With LDA+SOC, we obtain for Hf3SSe4Te [P3m1] (-1% uniaxial strain along [11-20]) a density of states within about 0.2 eV of the Fermi level of 0.188 states/eV per atom. Calculations on Rb4LiI5 [R-3m, no. 166] with DFT-PBEsol yield a lowest optical phonon at the zone centre (negative if imaginary) of -53.60 cm⁻¹, a mean electronic relative permittivity of 3.093, a long-wavelength refractive index (mean over directions) of 1.759 and a birefringence (extraordinary less ordinary index) of 0.003. Calculations on SrOs2O6 [P-31m, no. 162] with DFT (LDA) yield an elastic constant C44 of 44.28 GPa, a highest zone-centre vibration of the computed cell of 672.3 cm⁻¹, a Poisson's ratio (Hill average) of 0.348, a longitudinal speed of sound in a polycrystal of 4.485 km/s, a transverse speed of sound in a polycrystal of 2.167 km/s and an elastic Debye temperature of 306.3 K. With rVV10, we obtain for Sc3BrCl2I6 [Cm] a mean electron mass of 3.04 electron masses.